First-principles data

reaction Ru(C2H5)Cp(CO)2* + O* → Ru(CH3CH)Cp(CO)2* + OH* on Ru(10-15) precovered with 5.9 O per nm², cell cross-section 1.69 nm^2 by harmonic transition-state theory on RPBE//rev-vdW-DF2 (remark: the layer rearranges into a higher form than its reference, and a lower one may exist; the search may have missed a lower arrangement of the layer; may be too fast, as any rise to the separated fragments isn't counted) -> log10 of the forward rate constant in s⁻¹ (200 °C, per site at unit coverages) -2.2, log10 of the forward rate constant in s⁻¹ (300 °C, per site at unit coverages) 0.4, log10 of the forward rate constant in s⁻¹ (400 °C, per site at unit coverages) 2.3
the reaction SiH2Cl2* → SiH2Cl* + Cl* on Ni-terminated δ-Ni2Si(100) (axes b < a < c) precovered with 5.7 Cl per nm², 1.05 nm² cell by harmonic transition-state theory on r2SCAN+rVV10//rev-vdW-DF2 (remark: the same calculation in rev-vdW-DF2 missed its lab check on clean surfaces' barriers; the layer rearranges into a higher form than its reference, and a lower one may exist; the barrier may be too high, as the path starts above the reactants' lowest state) -> log10 of the forward rate constant in s⁻¹ (200 °C) 3.8, log10 of the forward rate constant in s⁻¹ (300 °C) 5.4, log10 of the forward rate constant in s⁻¹ (400 °C) 6.5
reaction Ti(CH3)2Cp2* → Ti(CH3)2(Cp)* + (Cp)* on Si-terminated TiSi(210) (axes b < c < a) by harmonic transition-state theory on RPBE//rev-vdW-DF2 (remark: DFT didn't follow the whole path; the saddle is mainly another motion than the bond's breaking; the reactant is unbound in this method, so this means little) -> log10 of the forward rate constant in s⁻¹ (200 °C) -2.8, log10 of the forward rate constant in s⁻¹ (300 °C) 0.0, log10 of the forward rate constant in s⁻¹ (400 °C) 1.9
CH3CHCH(ads) → CH2CHCH(ads) + H(ads) on NiSi(010) (Ni/Si termination, b < a < c) by harmonic transition-state theory on optB88-vdW//rev-vdW-DF2 (remark: the same calculation in rev-vdW-DF2 missed its lab check on barriers) -> log10 of the forward rate constant in s⁻¹ (200 °C) 3.3, log10 of the forward rate constant in s⁻¹ (300 °C) 4.9, log10 of the forward rate constant in s⁻¹ (400 °C) 6.0, log10 of the backward rate constant in s⁻¹ (300 °C, per site at unit coverages) 3.8
reaction Hf(CH3O)(MeCp)2(CH3)(NH2)* → Hf(CH3O)(MeCp)2(CH3)(NH)* + H* on Hf/N-terminated HfN(100) by harmonic transition-state theory on rev-vdW-DF2 (remark: this method missed its lab check on barriers; DFT didn't follow the whole path) -> log10 of the forward rate constant in s⁻¹ (200 °C) 3.5, log10 of the forward rate constant in s⁻¹ (300 °C) 5.2, log10 of the forward rate constant in s⁻¹ (400 °C) 6.4, log10 of the backward rate constant in s⁻¹ (300 °C, per site at unit coverages) 3.6
H loss from adsorbed Co(CH2CHCH2)(CO)3 to give Co(CH2CHCH)(CO)3* and H* on the Co/Si termination of CoSi(100) after preadsorption of 3.8 CO/nm², cell cross-section 1.56 nm^2 by harmonic transition-state theory on optB88-vdW//rev-vdW-DF2 (remark: the same calculation in rev-vdW-DF2 missed its lab check on clean surfaces' barriers) -> log10 of the forward rate constant in s⁻¹ (200 °C) 0.9, log10 of the forward rate constant in s⁻¹ (300 °C) 3.0, log10 of the forward rate constant in s⁻¹ (400 °C) 4.5, log10 of the backward rate constant in s⁻¹ (300 °C, per site at unit coverages) -0.3, log10 of the reaction probability per collision from the gas (300 °C, if the layer doesn't block it) 0.0
reaction MoH2Cp2* → MoH2(cyclo[CCHCHCHCH])(Cp)* + H* on Si-terminated tetragonal MoSi2(112) precovered with 7.3 H per nm², cell cross-section 1.65 nm^2 by harmonic transition-state theory on rev-vdW-DF2 (remark: this method missed its lab check on clean surfaces' barriers; the surface itself rearranges; may be too fast, as any rise to the separated fragments isn't counted) -> log10 of the forward rate constant in s⁻¹ (200 °C) 1.4, log10 of the forward rate constant in s⁻¹ (300 °C) 3.2, log10 of the forward rate constant in s⁻¹ (400 °C) 4.5
the reaction CH3CH2I* → CH3CHI* + H* on Mo(110) precovered with 10.7 F per nm², 1.12 nm² cell by harmonic transition-state theory on r2SCAN+rVV10//rev-vdW-DF2 (remark: the same calculation in rev-vdW-DF2 missed its lab check on clean surfaces' barriers; the layer has a lower arrangement that the search missed; the layer rearranges into a higher form than its reference, and a lower one may exist) -> log10 of the forward rate constant in s⁻¹ (200 °C) 0.4, log10 of the forward rate constant in s⁻¹ (300 °C) 2.4, log10 of the forward rate constant in s⁻¹ (400 °C) 3.9